a fit to the RPA's screening (on r2SCAN's bands) gives orthorhombic barium molybdenum oxide (Ba2MoO5) in Pna21, No. 33 an inverse screening length of 1.39 Å⁻¹.